Computed values

formula & space group & case & theory & remark & result \\
\hline
aqueous cleavage of the Si-C bond of SiH-CH2 at a corner of the cage Si4(CH2)6, whose other corners bear H (a cluster model of SiC) by F⁻ & - & 3 additional explicit water molecules, 1 M etchant, associative mechanism & ωB97M-V/SMD//B3LYP-D4 & this method missed its lab check & E_elec(RC) rel. to isolated reactants -24.8 kJ/mol; electronic energy of transition state 1 (silicon–fluorine bond formation) referenced to the infinitely separated reactants 65.2 kJ/mol; electronic energy ΔE of the addition intermediate referenced to the free reactants 55.5 kJ/mol; electronic energy of TS2 (Si–C bond cleavage and 2 H transfers) relative to separated reactants 113.0 kJ/mol; ΔE_elec of the product complex vs. separated reactants -30.1 kJ/mol \\
rhombohedral perovskite AlLaO₃ & - & Ca dopant on a La site (Ca_La), most stable configuration of each charge state & HSE06 & rough, as the host's stress is far from linear; not checked against measurements & formation enthalpy change ΔH_f of the defect (q = -1, E_F = E_VBM) at -1.5% hydrostatic volumetric strain -38 meV; formation enthalpy change ΔH_f of the defect (q = -1, E_F = E_VBM) at +1.5% hydrostatic volumetric strain 34 meV; strain-induced shift in formation energy under -2% in-plane biaxial strain on (001), q = -1, E_F = E_VBM -119 meV; strain-induced shift in formation energy under +2% in-plane biaxial strain on (001), q = -1, E_F = E_VBM -10 meV; ΔE_form (-1% strain, uniaxial stress ∥ [100], q = -1, E_F at VBM, most stable orientation) -85 meV; ΔE_form (+1% strain, uniaxial stress ∥ [100], q = -1, E_F at VBM, most stable orientation) -23 meV \\
AlNb₃ & Pm3̄n, no. 223 & free-standing [110] nanowire (d = 0.92 nm), wire stoichiometry Al₇Nb₂₁, 28 atoms in the 1D unit cell & PBEsol on rescaled r2SCAN geometries & functionals differ widely on its moments & largest local magnetic moment on any atom 0.00 μB \\
non-crystalline In-Ga oxide of metal composition In:Ga = 1:5 & - & Ga atom (bonded to 5 O; 3.93 Å from the defect) at an O vacancy holding one H (charge +1; as H on metal; the missing O was bonded to 1 In and 2 Ga; nearest metals Ga at 1.7 Å, In at 2.2 Å, Ga at 2.8 Å, Ga at 3.0 Å and Ga at 3.3 Å) & HSE06 on r2SCAN geometries & such values missed their lab check; a learned potential made the glass; includes a lasting rearrangement of the glass & ⁷¹Ga C_Q 17.4 MHz \\